DFT results

1. scheelite-type yttrium orthovanadate (I41/a, no. 88), interstitial hydrogen atom (H_i): DD-RSH-CAM transition level above valence band (+1/0) 2.90 eV, transition level below conduction band (+1/0) 2.82 eV
2. anatase titanium dioxide, interstitial potassium atom (K_i): r2SCAN with HSE06 band edges transition level above valence band (+1/0) 3.63 eV, transition level below conduction band (+1/0) 0.00 eV
3. BaZrN2 (P4/nmm), interstitial Ba: r2SCAN with HSE06 band edges (remark: further charges may be stable) transition level above valence band (+1/0) 2.06 eV
4. CdIn2GeAs4 (I-42m, no. 121), cadmium-on-indium antisite defect (Cd_In): hybrid DFT (HSE06) transition level above valence band (0/-1) 0.02 eV, transition level below conduction band (0/-1) 0.45 eV
5. orthorhombic praseodymium borate, boron self-interstitial (B_i): hybrid DFT (HSE06) (remark: 4f levels left out) transition level above valence band (+3/+1) 3.90 eV, transition level below conduction band (+3/+1) 2.44 eV
6. As2TeSe2 (C2/m, no. 12), substitutional fluorine impurity at the tellurium site (F_Te): DD-RSH-CAM transition level above valence band (+1/-1) 0.73 eV, transition level below conduction band (+1/-1) 0.18 eV
7. Cs3Al2Sb3 (P21/m, no. 11), interstitial hydrogen atom (H_i): DD-RSH-CAM transition level above valence band (+1/-1) 0.87 eV, transition level below conduction band (+1/-1) 0.59 eV
8. BaGaSnH (P3m1), Sn vacancy: DD-RSH-CAM transition level above valence band (0/-1) 0.35 eV, transition level below conduction band (0/-1) 0.47 eV, transition level above valence band (-1/-2) 0.46 eV, transition level below conduction band (-1/-2) 0.36 eV
9. MgB2C2 (Cmce), C vacancy, site 8f at 0 0.08 0.77: hybrid DFT (HSE06) (remark: further charges may be stable) transition level above valence band (+2/+1) 0.85 eV, transition level below conduction band (+2/+1) 1.04 eV, transition level above valence band (+1/0) 1.16 eV, transition level below conduction band (+1/0) 0.73 eV
10. β-potassium bismuth sulfide, bismuth-site vacancy (V_Bi): r2SCAN+rVV10 with HSE06 band edges (remark: further charges may be stable) transition level above valence band (+3/+1) 0.63 eV, transition level below conduction band (+3/+1) 1.50 eV
11. Ca2BiF (P21/c, no. 14), bismuth-site vacancy (V_Bi): DD-RSH-CAM transition level above valence band (+2/+1) 0.52 eV, transition level below conduction band (+2/+1) 1.23 eV, transition level above valence band (+1/0) 1.58 eV, transition level below conduction band (+1/0) 0.17 eV
12. antiperovskite Sr3SnO (Pm-3m), B on Sn's site: hybrid DFT (HSE06) transition level above valence band (0/-1) 0.05 eV, transition level below conduction band (0/-1) 0.10 eV